IrRhTi$_6$ in Cmmm / DFT (r2SCAN) / plasma frequency: 3.42 eV / rms Fermi velocity: 3.57 ×10⁵ m/s / resistivity times mean free path: 16.1 ×10⁻¹⁶ Ω m² / lowest plasma frequency: 3.02 eV / highest plasma frequency: 3.74 eV / resistivity times mean free path along best axis: 13.3 ×10⁻¹⁶ Ω m²
Cr3CoN in Cmcm / DFT (r2SCAN) / plasma frequency: 1.56 eV / rms Fermi velocity: 1.25 ×10⁵ m/s / resistivity times mean free path: 28.2 ×10⁻¹⁶ Ω m² / lowest plasma frequency: 1.21 eV / highest plasma frequency: 2.01 eV / resistivity times mean free path along best axis: 19.3 ×10⁻¹⁶ Ω m²
Ga$_7$PtLa$_2$ in P4mm / DFT (r2SCAN) / plasma frequency: 3.24 eV / rms Fermi velocity: 5.79 ×10⁵ m/s / resistivity times mean free path: 29.8 ×10⁻¹⁶ Ω m² / lowest plasma frequency: 2.11 eV / highest plasma frequency: 3.68 eV / resistivity times mean free path along best axis: 23.6 ×10⁻¹⁶ Ω m²
GaIn$_2$Hf$_9$ in P4/mmm / DFT (r2SCAN) / plasma frequency: 3.17 eV / rms Fermi velocity: 3.31 ×10⁵ m/s / resistivity times mean free path: 17.1 ×10⁻¹⁶ Ω m² / lowest plasma frequency: 3.11 eV / highest plasma frequency: 3.20 eV / resistivity times mean free path along best axis: 16.7 ×10⁻¹⁶ Ω m²
Pd$_4$Sr$_2$Ge$_3$Sb in P$\bar{4}$m2 / DFT (r2SCAN) / plasma frequency: 4.53 eV / rms Fermi velocity: 6.08 ×10⁵ m/s / resistivity times mean free path: 15.2 ×10⁻¹⁶ Ω m² / lowest plasma frequency: 2.62 eV / highest plasma frequency: 5.23 eV / resistivity times mean free path along best axis: 11.3 ×10⁻¹⁶ Ω m²
Zn$_3$IrNi$_4$ in Pmma / DFT (r2SCAN) / plasma frequency: 2.45 eV / rms Fermi velocity: 1.92 ×10⁵ m/s / resistivity times mean free path: 17.9 ×10⁻¹⁶ Ω m² / lowest plasma frequency: 1.76 eV / highest plasma frequency: 3.29 eV / resistivity times mean free path along best axis: 10.3 ×10⁻¹⁶ Ω m²
Sn$_2$GaSr in C2/c / DFT (r2SCAN) / plasma frequency: 3.45 eV / rms Fermi velocity: 5.36 ×10⁵ m/s / resistivity times mean free path: 23.6 ×10⁻¹⁶ Ω m² / lowest plasma frequency: 3.08 eV / highest plasma frequency: 3.90 eV / resistivity times mean free path along best axis: 18.8 ×10⁻¹⁶ Ω m²
NbPd4Cu2 in P1 / DFT (r2SCAN) / plasma frequency: 2.29 eV / rms Fermi velocity: 2.37 ×10⁵ m/s / resistivity times mean free path: 25.2 ×10⁻¹⁶ Ω m² / lowest plasma frequency: 1.68 eV / highest plasma frequency: 2.79 eV / resistivity times mean free path along best axis: 18.2 ×10⁻¹⁶ Ω m²
Bi$_2$In$_9$Mg in P4/mmm / DFT (r2SCAN) / plasma frequency: 6.37 eV / rms Fermi velocity: 9.44 ×10⁵ m/s / resistivity times mean free path: 12.3 ×10⁻¹⁶ Ω m² / lowest plasma frequency: 5.51 eV / highest plasma frequency: 6.75 eV / resistivity times mean free path along best axis: 11.2 ×10⁻¹⁶ Ω m²
La3Pt2Ge4 in C2/m / DFT (r2SCAN) / plasma frequency: 2.88 eV / rms Fermi velocity: 3.83 ×10⁵ m/s / resistivity times mean free path: 24.7 ×10⁻¹⁶ Ω m² / lowest plasma frequency: 2.17 eV / highest plasma frequency: 3.33 eV / resistivity times mean free path along best axis: 17.9 ×10⁻¹⁶ Ω m²
FeMo$_3$V$_4$ in P4/mmm / DFT (r2SCAN) / plasma frequency: 4.78 eV / rms Fermi velocity: 4.56 ×10⁵ m/s / resistivity times mean free path: 10.7 ×10⁻¹⁶ Ω m² / lowest plasma frequency: 3.11 eV / highest plasma frequency: 5.43 eV / resistivity times mean free path along best axis: 8.46 ×10⁻¹⁶ Ω m²
Al$_2$Pd$_5$Si in Pbam / DFT (r2SCAN) / plasma frequency: 4.31 eV / rms Fermi velocity: 5.36 ×10⁵ m/s / resistivity times mean free path: 15.0 ×10⁻¹⁶ Ω m² / lowest plasma frequency: 3.74 eV / highest plasma frequency: 5.02 eV / resistivity times mean free path along best axis: 11.4 ×10⁻¹⁶ Ω m²
Ta$_4$GeB$_3$ in P6$_3$/mmc / DFT (r2SCAN) / plasma frequency: 4.26 eV / rms Fermi velocity: 5.55 ×10⁵ m/s / resistivity times mean free path: 17.7 ×10⁻¹⁶ Ω m² / lowest plasma frequency: 3.78 eV / highest plasma frequency: 5.08 eV / resistivity times mean free path along best axis: 13.9 ×10⁻¹⁶ Ω m²
CuSc in Pnma / DFT (r2SCAN) / plasma frequency: 3.16 eV / rms Fermi velocity: 2.97 ×10⁵ m/s / resistivity times mean free path: 16.2 ×10⁻¹⁶ Ω m² / lowest plasma frequency: 2.29 eV / highest plasma frequency: 3.65 eV / resistivity times mean free path along best axis: 12.3 ×10⁻¹⁶ Ω m²
FeLaGe in P4/nmm / DFT (r2SCAN) / plasma frequency: 1.81 eV / rms Fermi velocity: 2.06 ×10⁵ m/s / resistivity times mean free path: 35.1 ×10⁻¹⁶ Ω m² / lowest plasma frequency: 1.62 eV / highest plasma frequency: 2.14 eV / resistivity times mean free path along best axis: 26.9 ×10⁻¹⁶ Ω m²
Pt$_4$Rh$_5$ in I4/mmm / DFT (r2SCAN) / plasma frequency: 7.17 eV / rms Fermi velocity: 4.11 ×10⁵ m/s / resistivity times mean free path: 4.47 ×10⁻¹⁶ Ω m² / lowest plasma frequency: 7.08 eV / highest plasma frequency: 7.35 eV / resistivity times mean free path along best axis: 4.19 ×10⁻¹⁶ Ω m²